WMo2S4Te2 (space group Cm), atomically thin sheet, 1 layer; HISS+SOC; E_vac − E_VBM 5.57 eV
Rh5SiGe2 (space group Pmc21); r²SCAN; heat of formation -0.56 eV/atom
Ag9Cu3Sn4 (space group Pm), Pb incorporated on the Sn sublattice (site 4 of 4), 1 in 8; r²SCAN; energy of substitution 0.26 eV
Fe3CoNi (space group P4mm), (110) facet, 3.5 Å film; HISS (remark: doubtful); work function φ 3.99 eV
Ir3Pt (space group I4/mmm), neutral C in an interstitial position, 32-atom cell; r²SCAN; DOS within ~0.4 eV of EF 1.030 states/eV per atom
AlPSe3 (space group R3), sheet, 2 layers; HSE06+D3(BJ) (remark: doubtful); electron effective mass m* 0.22 m0
MgY4Te5 (space group I4/m); r²SCAN+SOC; DOS within ~0.2 eV of EF 0.561 states/eV per atom
CsRbMgSn (space group Amm2), neutral Mg vacancy, 32-atom cell, from the pure elements; optB86b-vdW (remark: doubtful: it includes the strain energy of another functional's geometry); defect formation energy 1.41 eV
BaAu2GaAl (space group P4/nmm), (100) surface, 9.2 Å film; r²SCAN+SOC; work function φ 3.47 eV
Sr2AgAl (space group P2_1/m), (010) facet, 11.6 Å film; GGA-PBEsol; DOS within ~0.2 eV of EF 0.740 states/eV per atom
Ni2Cu2Al3 (space group R3m), (11-20) surface, 5.4 Å film; r²SCAN; surface formation energy 1.50 J/m^2
CoC4N2H8O4 (space group C2/m); rVV10; maximum atom-resolved spin moment 2.580 μ_B
Ti6NO (space group R-3); GGA-PBEsol; DOS within ~0.4 eV of EF 0.731 states/eV per atom
CoNi (space group P-6m2), (11-20) facet, 4.9 Å film; BEEF-vdW; computed band-gap energy 0.00 eV
Ti4C3As (space group P63/mmc), B substituting for C (site 1 of 2), 5.56% B; r²SCAN; a 3.148 Å; lattice constant c 21.92 Å; average distance from the dopant site to its 6 nearest neighbors 2.222 Å; lattice volume change on a per-atom basis 0.515 %
ordered InTe0.375Se0.5S0.125 (space group P3m1), neutral S on the Te site (site 2 of 3), 48-atom cell, from the pure elements; MACE-MPA-0 (machine-learned potential) (remark: doubtful: it includes the strain energy of another functional's geometry); defect formation energy -0.60 eV
CdS (space group P42/mnm), (110) surface, 17.5 Å film; r²SCAN; mean nearest-neighbour distance 2.463 Å; film thickness measured between the outermost atomic centers 16.72 Å; shortest interatomic distance 2.347 Å
TaMoRuCo4Rh (space group Amm2); MACE-MPA-0 (machine-learned potential); bulk modulus B 236 GPa
HfSi2O6 (space group C2/c), neutral O-site vacancy (site 1 of 3), 36-atom cell; HSE; maximum change in position of a host atom 0.232 Å
strontium orthogermanate (space group Fddd), (010) facet, 13.0 Å film; optB86b-vdW; conduction band minimum below the vacuum level 2.85 eV
B5N4As (space group Imm2), Al incorporated on the B sublattice (next to 3 N), 1 in 25; HSE (remark: doubtful: the cell isn't fully relaxed); energy of substitution 1.31 eV
SrCr2As2 (space group I4/mmm), neutral Cr-on-As antisite, 25-atom cell, from the pure elements; GGA-PBEsol (remark: not the ground state; doubtful); defect formation energy 2.74 eV
Mn3Ga2Al (space group Cmmm); GGA-PBEsol; bulk modulus B 151 GPa
MgY2N (space group P6_3/mmc), neutral Mg-site vacancy, 32-atom cell; HSEsol; DOS within ~0.4 eV of EF 0.708 states/eV per atom